- ordered Sn0.5Ge0.5S (P4/mmm, No. 123): PBE (remark: doubtful) shear modulus (Hill average) 36.86 GPa, Young's modulus (Hill average) 91.19 GPa, elastic constant C11 103.4 GPa, elastic constant C12 55.02 GPa, elastic constant C13 14.28 GPa, elastic constant C33 146.0 GPa
- SnNaP (P63mc, No. 186): PET-MAD-S 1.6 (machine-learned potential) shear modulus (Hill average) 26.35 GPa, Young's modulus (Hill average) 63.94 GPa, elastic constant C11 87.26 GPa, elastic constant C12 21.51 GPa, elastic constant C13 19.96 GPa, elastic constant C33 49.28 GPa
- LiNi2Tl (P63/mmc): SevenNet-l3i5 (machine-learned potential) shear modulus (Hill average) 27.90 GPa, Young's modulus (Hill average) 74.72 GPa, elastic constant C11 101.4 GPa, elastic constant C12 56.47 GPa, elastic constant C13 55.76 GPa, elastic constant C33 177.1 GPa
- TiSrO2 (R3m, No. 160): MACE-MPA-0 (machine-learned potential) shear modulus (Hill average) 29.87 GPa, Young's modulus (Hill average) 79.72 GPa, elastic constant C11 138.4 GPa, elastic constant C12 88.81 GPa, elastic constant C13 38.51 GPa, elastic constant C33 125.7 GPa
- ordered Ga0.5Al0.5As0.5Sb0.5 (P3m1, No. 156): PBE shear modulus (Hill average) 33.27 GPa, Young's modulus (Hill average) 82.96 GPa, elastic constant C11 104.4 GPa, elastic constant C12 35.02 GPa, elastic constant C13 23.46 GPa
- PbSi4C5 (P3m1): PET-OMAD-S (machine-learned potential) shear modulus (Hill average) 128.1 GPa, Young's modulus (Hill average) 311.2 GPa, elastic constant C11 378.3 GPa, elastic constant C12 96.14 GPa, elastic constant C13 62.08 GPa, elastic constant C33 440.4 GPa
- Mo3Nb (P2/m, No. 10): PET-OMAD-S (machine-learned potential) shear modulus (Hill average) 80.32 GPa, Young's modulus (Hill average) 216.2 GPa, Poisson's ratio (Hill average) 0.346, longitudinal speed of sound in a polycrystal 5.838 km/s, transverse speed of sound in a polycrystal 2.834 km/s, elastic Debye temperature 377.8 K
- AlGaInN3 (Cm, No. 8): PBEsol shear modulus (Hill average) 88.58 GPa, Young's modulus (Hill average) 226.9 GPa, Poisson's ratio (Hill average) 0.281, Vickers hardness (empirical estimate) 13.38 GPa, longitudinal speed of sound in a polycrystal 7.127 km/s
- InNbS4 (I-4): MACE-MPA-0 (machine-learned potential) shear modulus (Hill average) 9.95 GPa, Young's modulus (Hill average) 24.50 GPa, elastic constant C11 26.06 GPa, elastic constant C12 4.59 GPa, elastic constant C13 11.60 GPa, elastic constant C33 32.51 GPa
- ordered BaZr0.5Hf0.5O3 (P4/mmm, No. 123): PET-MAD-S 1.6 (machine-learned potential) shear modulus (Hill average) 103.0 GPa, Young's modulus (Hill average) 253.8 GPa, elastic constant C11 324.0 GPa, elastic constant C12 74.29 GPa, elastic constant C13 74.47 GPa, elastic constant C33 323.1 GPa
- ZrZnF6 (Fm-3m, No. 225), in the unit cell of NiZrF6: MACE-MPA-0 (machine-learned potential) shear modulus (Hill average) 34.67 GPa, Young's modulus (Hill average) 92.85 GPa, elastic constant C11 203.8 GPa, elastic constant C12 42.32 GPa, elastic constant C44 18.07 GPa, Poisson's ratio (Hill average) 0.339
- ZrGeO4 (R-3m, No. 166): MACE-MPA-0 (machine-learned potential) (remark: doubtful: it relaxed to a cell whose proportions differ from the given one's by over 8%) shear modulus (Hill average) 71.23 GPa, Young's modulus (Hill average) 192.1 GPa, elastic constant C11 301.7 GPa, elastic constant C12 161.8 GPa, elastic constant C13 181.2 GPa, elastic constant C33 255.4 GPa
- TaNbW2S8 (Pm): PET-OMAD-S (machine-learned potential) shear modulus (Hill average) 68.76 GPa, Young's modulus (Hill average) 121.4 GPa, Poisson's ratio (Hill average) -0.117, longitudinal speed of sound in a polycrystal 4.219 km/s, transverse speed of sound in a polycrystal 3.136 km/s, elastic Debye temperature 384.8 K
- CrMoSb4 (P2, No. 3): PET-OMat-S (machine-learned potential) shear modulus (Hill average) 35.12 GPa, Young's modulus (Hill average) 86.82 GPa, Poisson's ratio (Hill average) 0.236, longitudinal speed of sound in a polycrystal 3.675 km/s, transverse speed of sound in a polycrystal 2.160 km/s, elastic Debye temperature 249.4 K
- Ni5Fe (P-3m1, No. 164): PET-OMat-S (machine-learned potential) shear modulus (Hill average) 88.71 GPa, Young's modulus (Hill average) 228.1 GPa, elastic constant C11 317.7 GPa, elastic constant C12 125.3 GPa, elastic constant C13 88.41 GPa, elastic constant C33 355.1 GPa
- ordered ZnSn0.5Ge0.5N2 (Pc, No. 7): PET-OMat-S (machine-learned potential) shear modulus (Hill average) 76.60 GPa, Young's modulus (Hill average) 194.8 GPa, Poisson's ratio (Hill average) 0.271, longitudinal speed of sound in a polycrystal 6.319 km/s, transverse speed of sound in a polycrystal 3.539 km/s, elastic Debye temperature 500.9 K
- ZnTe (R3m, No. 160): bond-order (force field) shear modulus (Hill average) 20.99 GPa, Young's modulus (Hill average) 56.23 GPa, energy relative to the wurtzite structure -0.26 meV/atom, Poisson's ratio (Hill average) 0.339, longitudinal speed of sound in a polycrystal 3.841 km/s, transverse speed of sound in a polycrystal 1.894 km/s [experimental value: ZnTe (F-43m): shear modulus = 23 GPa (polycrystal, 298 K), Young's modulus = 60 GPa (polycrystal, 298 K), Poisson's ratio = 0.31, longitudinal speed of sound = 3.8 km/s (298 K)]
- ordered Mg0.25Hg0.75S (Pm, No. 6): PET-OMat-S (machine-learned potential) shear modulus (Hill average) 16.88 GPa, Young's modulus (Hill average) 45.59 GPa, Poisson's ratio (Hill average) 0.350, longitudinal speed of sound in a polycrystal 3.485 km/s, transverse speed of sound in a polycrystal 1.673 km/s, elastic Debye temperature 189.1 K
- hexagonal delafossite ScCuO2: MACE-MPA-0 (machine-learned potential) shear modulus (Hill average) 40.79 GPa, Young's modulus (Hill average) 111.5 GPa, elastic constant C11 212.1 GPa, elastic constant C12 73.66 GPa, elastic constant C13 95.67 GPa, elastic constant C33 334.2 GPa
- Co7Fe (Cmm2, No. 35): MACE-MPA-0 (machine-learned potential) shear modulus (Hill average) 75.36 GPa, Young's modulus (Hill average) 198.6 GPa, Poisson's ratio (Hill average) 0.317, longitudinal speed of sound in a polycrystal 5.654 km/s, transverse speed of sound in a polycrystal 2.924 km/s, elastic Debye temperature 437.8 K
- Ta2TiC2Si (P-3m1, No. 164): MACE-MPA-0 (machine-learned potential) shear modulus (Hill average) 61.78 GPa, Young's modulus (Hill average) 166.8 GPa, elastic constant C11 318.9 GPa, elastic constant C12 124.8 GPa, elastic constant C13 131.9 GPa, elastic constant C33 257.7 GPa
- ordered AlAs0.4Sb0.6 (I-4m2, No. 119): SevenNet-l3i5 (machine-learned potential) shear modulus (Hill average) 21.06 GPa, Young's modulus (Hill average) 56.19 GPa, elastic constant C11 83.66 GPa, elastic constant C12 35.02 GPa, elastic constant C13 46.83 GPa, elastic constant C33 83.88 GPa
- ZrWS4 (P-6m2, No. 187): GFN1-xTB (tight binding) (remark: doubtful: it relaxed to a cell whose proportions differ from the given one's by over 8%) shear modulus (Hill average) 24.34 GPa, Young's modulus (Hill average) 64.09 GPa, elastic constant C11 148.7 GPa, elastic constant C12 57.84 GPa, elastic constant C13 18.47 GPa
- Ti3C2Ta (P63/mmc, No. 194): PET-OMat-S (machine-learned potential) shear modulus (Hill average) 57.35 GPa, Young's modulus (Hill average) 154.7 GPa, elastic constant C11 300.7 GPa, elastic constant C12 156.7 GPa, elastic constant C13 92.37 GPa, elastic constant C33 264.3 GPa